Ge dangling bond back-bonded to two Ge and one O near the Al2O3/Ge(001) interface, 0.3 Å into the Ge from interface 2, the lower (001) face of Ge against Al2O3, total charge 0, reaction: Ge-H → bare Ge + H on a nearby anion by RPBE + transition-state theory with a kT/h prefactor (remark: one path at one site in one model; the products have a lower arrangement; not checked against measurements) → log10(k_rev/s⁻¹) with zero-point energy correction at 125 °C 9.0, log10(k_rev/s⁻¹) with zero-point energy correction at 400 °C 10.8
In dangling bond (back-bonded to two P and one O) near the HfO2/In-terminated InP(001) interface, 0.9 Å into the InP from interface 2, the lower cation-terminated (001) face of InP against HfO2, total charge +1, reaction: In-H → bare In + H in a nearby bond by r2SCAN + transition-state theory with a kT/h prefactor (remark: one path at one site in one model; more than one step, with one saddle converged; the products have a lower arrangement; not checked against measurements) → log10(k_rev/s⁻¹) with zero-point energy correction at 125 °C 8.8, log10(k_rev/s⁻¹) with zero-point energy correction at 400 °C 10.7
O vacancy near the interface of amorphous Al2O3 on one-layer MoS2, 6.2 Å into the amorphous Al2O3 from interface 1, total charge 0, reaction: the O vacancy + H2 → 2 H on its cations by r2SCAN+rVV10 + transition-state theory with a kT/h prefactor (remark: one path at one site in one model; may include a change elsewhere in the stack; the H2 is bound to the site; more than one step, with one saddle converged; not checked against measurements) → log10(k_rev/s⁻¹) with zero-point energy correction at 125 °C -23.5, log10(k_rev/s⁻¹) with zero-point energy correction at 400 °C -8.4
a Ge dangling bond (backed by three Ge) near the interface of GeO2 on Ge(001), 1.5 Å into the Ge from interface 2, total charge 0, reaction: Ge• + NH3 → Ge-NH2 + H by r2SCAN + transition-state theory with a kT/h prefactor (remark: one path at one site in one model; the bonds that change differ from those named; the released atom ends up bonded, not free; an end point may not be fully relaxed; may include a change elsewhere in the stack; not checked against measurements) → log10(k_rev/s⁻¹) with zero-point energy correction at 125 °C 0.3, log10(k_rev/s⁻¹) with zero-point energy correction at 400 °C 5.7